Crystal; Space group; Case; Theory; Remark; Result
a-InGaZnO (In:Ga:Zn = 3:2:1); -; In atom (bonded to 5 O at 2.08 to 2.28 Å), non-defective cell, melt-quench realization 3; HSE06 on r²SCAN geometries; "such values missed their lab check, which had only other elements; a learned potential made the glass; the sign means little, as η is near 1"; ¹¹⁵In C_Q -106 MHz
hydrogen-terminated Si(001)-2×1 surface with an in-plane strain of −3.0%; -; neutral S atom on Si's site, 2.22 nm² surface cell; HSE06-D3(BJ)//r²SCAN+rVV10; "r2SCAN+rVV10 missed its lab check; a carrier lies partly on the slab's underside; includes a rearrangement of the surface; its electronic state is in doubt"; "segregation energy from the ninth atomic layer to the top atomic layer (negative if favourable) -0.89 eV; segregation energy from the ninth atomic layer to the second atomic layer, negative if favorable -0.63 eV; energy to move the atom from the ninth to the third atomic layer below a dimer row, negative if favourable -0.72 eV"
GaP; -; Bi-on-Ga substitution (Bi_{Ga}); r²SCAN with HSE06 band edges; -; "zero-phonon line energy E_ZPL for capture of an electron by the defect with charge +1 1.24 eV; d_FC (electron capture, initial charge state +1) 0.22 eV; ⟨ħω⟩ (e⁻ capture, initial q = +1) 37 meV; Huang–Rhys factor S (lower bound, electron capture, q = +1) 5.9; classical ΔE_b for nonradiative electron capture at charge +1 1.20 eV; emission FWHM at 300 K for electron capture in charge state +1 0.27 eV"
the reaction Si2Cl6* → 2 SiCl3* on Co/Si-terminated CoSi(100) precovered with 0.6 iPr-dad per nm²; -; 1.56 nm² cell, iPr-dad: 1,4-diisopropyl-1,4-diazabutadiene; harmonic transition-state theory on RPBE//rev-vdW-DF2; "the saddle is mainly another motion than the bond's breaking; may be too fast, as any rise to the separated fragments isn't counted; further bonds break past the saddle"; decadic logarithm of the reactive sticking coefficient at 300 °C in the absence of blocking by the layer -11.6
bare (10-10)-oriented GaN surface; -; ordered monolayer of the phosphonic acid C11H23O3P (R-PO(OH)2 → RPO3H* + H*, R = undec-10-enyl, H* on a surface anion), surface density 3.04 molecules per nm², 1 in each cell; rev-vdW-DF2; "this kind of calculation missed its lab check; protons moved, so the layer isn't quite the equation's product"; monolayer height, measured from the uncoated surface's highest atom to the molecules' highest atom with H omitted 10.5 Å
dissociation of adsorbed H2O into adsorbed OH and H on I-precovered Mo(110) (6.2 I atoms per nm²); -; 1.12 nm² surface supercell; rev-vdW-DF2; -; "d_TS(O-H), breaking bond 1.22 Å; imaginary frequency of the transition state (magnitude, rigid slab) 1303 1/cm; net Bader charge on the adsorbate in the activated complex -0.38 e; zero-point energy contribution to the forward activation barrier -0.18 eV"
monoclinic HfO2; P21/c; La on Hf's site next to Lu on Hf's site, charge -1, spin 1/2, about C1 symmetry, nucleus: La with 7 O at 2.24 to 2.45 Å, part of the defect, 2.3 Å from the atom with the most spin; r²SCAN on HSE06 geometries; this charge is never the stable one; site spin magnetisation (Voronoi-cell integration) 0.034 electrons
MgO(100) at zero adsorbate coverage; -; ligand transfer O* + Hacnac → O-H* + acnac* (acnac = 4-iminopent-2-en-2-olate), which hands acnac to a top Mg atom (originally bonded to 5 O), surface unit cell of 1.41 nm²; r²SCAN+rVV10; the ligand ends on another atom; "product N-Mg separation across the intended bond 3.35 Å; H-O distance of the newly formed bond in the product 1.02 Å"
elementary step HF(ads) + O(ads) → OH(ads) + F(ads) on Ir(100); -; -; harmonic transition-state theory on optB88-vdW//rev-vdW-DF2; "the same calculation in rev-vdW-DF2 missed its lab check on barriers; a lower minimum than the products' lies just after the saddle; no saddle was found on the path"; log₁₀(k_−1/s⁻¹), reverse step, per site with θ = 1 for each reacting adsorbate, T = 300 °C 10.9
Pt; Fm-3m; in tension along [100], other stresses relaxed; r²SCAN; "not checked against measurements; a lower, probably false magnetic state was set aside; sensitive to the electronic smearing; in r2SCAN an instability sets in before the peak"; engineering strain at the peak of the tensile stress–strain curve 30 %
H–Si(100)(2×1) with one Si–H bond per dimer atom; -; "band of the O-C stretch of CH3 bonded to O (the lower in wavenumber of 2 such; one mode per cell) at the reacting site after the step Si-H* + Hf(OMe)4 → Si-Hf(OMe)3* + MeOH, 1.2 nm² supercell"; rev-vdW-DF2; "not checked against measurements; the product may have lower forms"; IR intensity per cell with the field normal to the surface 0.7 km/mol
amorphous In-Ga-Zn oxide (In:Ga:Zn = 1:4:1); -; "O atom (bonded to 2 Ga and 1 Zn; 3.98 Å from the defect) at an O vacancy holding two H (charge 0; as two H on metals; the missing O was bonded to 1 In, 1 Ga and 1 Zn; nearest metals Ga at 1.7 Å, Zn at 2.1 Å, In at 2.3 Å, Ga at 3.3 Å and Ga at 3.7 Å)"; r²SCAN; "not checked against measurements; a learned potential made the glass; with the core hole its sign may differ"; "initial-state oxygen 1s core-electron binding energy minus its mean value in the film without defects -0.76 eV; initial-state O 1s core-level binding energy shift relative to the same atom in the defect-free structure -0.10 eV"
transition state for conversion of HfCl4 and HBr into HfBrCl3 and HCl by homogeneous vapor-phase protonolysis; -; singlet-state reaction; ωB97X-D3(BJ); -; "incipient H–Cl bond distance 1.55 Å; Mayer's bond order for the nascent hydrogen-chlorine bond 0.46"
InMe3 adsorbed on α-quartz SiO2(10-10) with 7.6 vicinal silanols per nm²; -; coverage 0.76 per nm², intact; HSE06-D3//r²SCAN+rVV10; the same calculation in r2SCAN+rVV10 missed its lab check; adsorption energy, defined as E(adsorbate/surface) − E(surface) − E(free adsorbate) -0.81 eV
wurtzite ZnO(10-10) fluorinated to 11.9 F/nm²; -; "surface O atom (bonded to Zn, and to W of the adsorbate; 0.2 Å above the adsorbate-free surface's top heavy atom) beside reacted WF6 (split into F5W (on O and Zn) and F (on Zn)), adsorbed at an areal density of 0.75/nm²"; PBEsol ΔSCF on r²SCAN+rVV10 geometries; "its lab check passed, but had no case like this; the surface is metastable, as it has a lower form; other products may be lower; less sure, as electrons probably drifted into a level that the hole pulls down"; "O 1s binding energy (referenced to the vacuum level of the adsorbate-free surface, calibrated to one measured line) 538.55 eV; ΔBE(O 1s) vs. the substrate peak 1.35 eV"
O vacancy near the interface of amorphous HfO2 on single-layer WS2; -; 3.0 Å inside amorphous HfO2 from interface 2, site coordinated by 4 Hf, Fermi level at the valence band maximum of single-layer WS2, relative to O2 molecules; r²SCAN+rVV10; "one site in one model; a nearby site is lower; a lower state of another sort isn't counted; a lower structure may be missing; not checked against measurements"; formation energy, charge state +2 2.75 eV
clean h-La2O3(0001) surface; -; ordered monolayer of the carboxylic acid C13H26O2 (R-COOH → RCOO* + H*, R = dodecyl, H* on a surface anion), surface density 3.74 molecules per nm², 2 in each cell; rev-vdW-DF2; "not checked against measurements; includes a rearrangement of the surface"; "ΔE_rxn per molecule (vs uncoated surface + gas, negative if favourable) -2.84 eV; areal reaction energy ΔE/A (uncoated surface and gas as reference, ΔE < 0 favorable) -10.6 eV/nm²"
aniline adsorbed on bare zinc-blende ZnS(110); -; molecularly adsorbed at 0.82 per nm²; ωB97M-V//r²SCAN+rVV10; the same calculation in r2SCAN+rVV10 missed its lab check; adsorption energy, defined as E(adsorbate/surface) − E(surface) − E(free adsorbate) -1.41 eV
Hf2Si2O5N2 (amorphous); -; reaction Si-O + HCl → Si-Cl + H-O of one molecule with one Si-O bond, at one 1.6 Å bond picked for a low transition state and for a low product, with the attacked Si bonded to 3 O and 1 N, and the leaving O to 1 Si and 1 Hf at an angle of 137° to the bond; r²SCAN+rVV10; "this method missed its lab check on reaction energies; a learned potential made the glass; other bonds change too; the search is unsure in glasses with a metal; the attacked bond doesn't fully break"; "G(products) − G(reactants) at 25 °C with each gas at 1 bar 0.39 eV; G(products) − G(reactants) at 400 °C with each gas at 1 bar 0.98 eV; G(products) − G(reactants) at 900 °C with each gas at 1 bar 1.74 eV"
reactant complex of the gas-phase ligand exchange Ti(N(CH3)2)4 + AlI3 → Ti(N(CH3)2)3I + Al(N(CH3)2)I2; -; calculated as a singlet; ωB97X-D3(BJ); -; "Ti-N bond length (bond that breaks during the reaction) 2.14 Å; Mayer bond index of the Ti-N bond that the reaction cleaves 0.51; Al-I bond length (bond that breaks during the reaction) 2.50 Å; Mayer bond index of the Al-I bond that the reaction cleaves 1.05; separation of the titanium and iodine atoms between which the reaction forms a bond 3.94 Å; Mayer bond order of the Ti–I bond formed in the reaction 0.08"
HfZrO4; Pc; N on O's site next to Y on Hf's site, polar orthorhombic phase, Hf and Zr in alternate (001) planes, charge +2, on the O site with 2 Zr at 2.04 to 2.16 Å and 1 Hf at 2.13 Å, atom: N with 2 O at 1.46 to 1.48 Å and 2 Zr at 2.12 to 2.28 Å, part of the defect; HSE06 ΔSCF on r²SCAN geometries; such values missed their lab check; N 1s core-level shift with respect to N_O in the -1 charge state 6.34 eV
interstitial O near the interface of Al2O3 on cation-terminated In0.5Ga0.5As(001); -; 9.0 Å into the In0.5Ga0.5As from interface 2, the lower cation-terminated (001) face of In0.5Ga0.5As against Al2O3, bonded to 1 As + 1 Ga at charge 0, bonded to 2 Ga + 2 In at charge -2, Fermi level at the VBM of In0.5Ga0.5As, against O2 molecules; HSE; "one site in one model; its depth differs with its charge; not checked against measurements"; formation energy, charge state -2 1.18 eV
gaseous PH(NEt2)2; -; name: bis(diethylamino)phosphine; binary-encounter-Bethe (BEB) theory on Hartree-Fock orbitals with an ωB97M-V threshold; not checked against measurements; "total electron impact ionisation cross-section at 50 eV 27.4 Å²; total electron impact ionisation cross-section at 70 eV 29.1 Å²; total electron impact ionisation cross-section at 100 eV 28.4 Å²; total electron impact ionisation cross-section at 200 eV 22.5 Å²; total electron impact ionisation cross-section at 500 eV 13.2 Å²; total electron impact ionisation cross-section at 1000 eV 7.96 Å²"
amorphous Ga-Zn oxide (Ga:Zn = 1:2); -; O atom (bonded to 1 Ga and 3 Zn at 1.88 to 2.20 Å), defect-free, quenched sample 3; r²SCAN; "such values missed their lab check; a learned potential made the glass"; "¹⁷O quadrupole coupling C_Q (eQV_zz/h) 2.85 MHz; EFG asymmetry parameter η 0.64"